Calculated properties

Nb on Hf's site next to interstitial N in monoclinic HfO2 in P21/c (charge -1, spin 1/2, about C1 symmetry, nucleus: Hf with 7 O at 2.03 to 2.27 Å, 3.95 Å from the atom with the most spin) was studied in PBEsol on HSE06 geometries (remark: hardly checked against measurements for such a metal; this charge is never the stable one; the isotropic part lacks core polarization), where its isotropic component of the ¹⁷⁷Hf hyperfine tensor equals 7.20 MHz and its dipolar ¹⁷⁷Hf hyperfine coupling constant T (A∥ = a_iso + 2T) equals 0.28 MHz. N_O–N_O in tetragonal HfSiO₄ in I4₁/amd (charge -1, spin 1/2, about C1 symmetry, nucleus: Hf with 7 O at 2.11 to 2.29 Å and 1 N at 2.14 Å, 2.14 Å from the atom with the most spin) was studied in PBEsol on HSE06 geometries (remark: this charge is never the stable one; the isotropic part lacks core polarization), where its isotropic component of the ¹⁷⁷Hf hyperfine tensor equals -16.5 MHz and its dipolar ¹⁷⁷Hf hyperfine coupling constant T (A∥ = a_iso + 2T) equals 0.91 MHz. Within PBEsol on HSE06 geometries, Ti_Hf–La_Hf in ordered Hf₀.₅Zr₀.₅O₂ in Pc (polar orthorhombic phase, Hf and Zr in alternate (001) planes, charge 0, spin 1/2, about C1 symmetry, nucleus: Hf with 7 O at 2.09 to 2.19 Å, 2.13 Å from the atom with the most spin) (remark: hardly checked against measurements for such a metal; a lower, rearranged state exists; the isotropic part lacks core polarization) is found to have an isotropic component of the ¹⁷⁷Hf hyperfine tensor of -14.4 MHz and a dipolar ¹⁷⁷Hf hyperfine coupling constant T (A∥ = a_iso + 2T) of -0.35 MHz.